First-principles data

HfIrGe [Pnma], (1 0 0) slab, 9.7 Å thick layer
functional: BEEF-vdW
D(E) averaged from about 0.2 eV below to about 0.2 eV above E_F: 0.487 states/eV per atom

Ta₂Mo [I4/mmm]
functional: PBEsol
D(E) averaged from about 0.2 eV below to about 0.2 eV above E_F: 0.930 states/eV per atom
mean magnitude of the group velocity on the Fermi surface: 5.047 10⁵ m/s

Fe2Co2Ge, (0001) film, about 12 Å thick (on the ordered crystal's own axes), with Ru for the outermost Fe
functional: LDA
D(E) averaged from about 0.2 eV below to about 0.2 eV above E_F: 1.036 states/eV per atom
spin polarisation near the Fermi level: -39.35 %
highest spin moment of any atom: 2.286 μB

WPd₃, (100) surface slab, ~9 Å thick ({0001} of the parent hexagonal lattice), outermost Pd replaced by Ni
functional: HSE06
D(E) averaged from about 0.2 eV below to about 0.2 eV above E_F: 0.609 states/eV per atom

ε-TaN [P-62m]
functional: r²SCAN
D(E) averaged from about 0.2 eV below to about 0.2 eV above E_F: 0.086 states/eV per atom

SrCa₃Rh [P-1]
functional: SCAN+rVV10
D(E) averaged from about 0.2 eV below to about 0.2 eV above E_F: 0.602 states/eV per atom

Mg3La4Sc, (110) film, about 11 Å thick
functional: HSE06
D(E) averaged from about 0.2 eV below to about 0.2 eV above E_F: 0.846 states/eV per atom

Ba2ZnAl2 [Immm], (010) surface, 13.7 Å film
functional: HISS+SOC
D(E) averaged from about 0.2 eV below to about 0.2 eV above E_F: 0.600 states/eV per atom

VNiGa2 [P4/mmm]
functional: HSE06
D(E) averaged from about 0.2 eV below to about 0.2 eV above E_F: 0.302 states/eV per atom
mean magnitude of the group velocity on the Fermi surface: 5.921 10⁵ m/s

Zr₃MoC₂N₂ [Cm]
functional: TM
D(E) averaged from about 0.2 eV below to about 0.2 eV above E_F: 0.407 states/eV per atom

Sc₃Ag₂Ga₄ [C2/m], (0 0 1) slab, 7.3 Å thick layer
functional: r²SCAN
D(E) averaged from about 0.2 eV below to about 0.2 eV above E_F: 0.637 states/eV per atom

VIr2Zn [P4/mmm], (110) surface, 7.9 Å film
functional: HSE06
D(E) averaged from about 0.2 eV below to about 0.2 eV above E_F: 0.549 states/eV per atom

MoAs2 [Cmc21], (110) surface, 9.3 Å film
functional: HSE06
D(E) averaged from about 0.2 eV below to about 0.2 eV above E_F: 0.362 states/eV per atom

Sn3Te [P4/mmm], (110) surface, 9.2 Å film
functional: r²SCAN+SOC
remark: doubtful
D(E) averaged from about 0.2 eV below to about 0.2 eV above E_F: 0.438 states/eV per atom

InNiSb [F-43m]
functional: HSE06
D(E) averaged from about 0.2 eV below to about 0.2 eV above E_F: 0.280 states/eV per atom
mean magnitude of the group velocity on the Fermi surface: 8.915 10⁵ m/s

ZrRu2Si2, (100) film, about 8 Å thick (on the ordered crystal's own axes)
functional: rMS-RPBEl
D(E) averaged from about 0.2 eV below to about 0.2 eV above E_F: 0.557 states/eV per atom

Hf₃S₂SeTe₃ [P31m], nanosheet, 2-layer slab
functional: rVV10
D(E) averaged from about 0.2 eV below to about 0.2 eV above E_F: 0.218 states/eV per atom

Ir₂AuZn₃ [P4/mmm], (1 1 0) slab, 8.7 Å thick layer
functional: r²SCAN+SOC
D(E) averaged from about 0.2 eV below to about 0.2 eV above E_F: 0.524 states/eV per atom

La₂Ru₂Al [Immm], (1 0 0) slab, 8.0 Å thick layer
functional: r²SCAN+SOC
D(E) averaged from about 0.2 eV below to about 0.2 eV above E_F: 0.548 states/eV per atom

Fe₅PtPd₃Ni [P4mm]
functional: HSE06
D(E) averaged from about 0.2 eV below to about 0.2 eV above E_F: 0.433 states/eV per atom
spin polarisation near the Fermi level: -53.72 %
highest spin moment of any atom: 3.472 μB

MoMnIrSi [F-43m], (1 1 0) slab, 4.2 Å thick layer
functional: vdW-DF
remark: doubtful
D(E) averaged from about 0.2 eV below to about 0.2 eV above E_F: 0.721 states/eV per atom
spin polarisation near the Fermi level: -4.35 %
highest spin moment of any atom: 3.554 μB

Rh3Zn2Sb [P-3m1], (11-20) surface, 4.3 Å film
functional: HSE06
D(E) averaged from about 0.2 eV below to about 0.2 eV above E_F: 0.446 states/eV per atom

WCo [R-3m], (11-20) slab, 4.0 Å thick layer
functional: optB88-vdW
D(E) averaged from about 0.2 eV below to about 0.2 eV above E_F: 1.309 states/eV per atom
spin polarisation near the Fermi level: -26.08 %
highest spin moment of any atom: 1.116 μB

MgTiZn₂ [Fm-3m]
functional: LDA
D(E) averaged from about 0.2 eV below to about 0.2 eV above E_F: 0.578 states/eV per atom
mean magnitude of the group velocity on the Fermi surface: 3.196 10⁵ m/s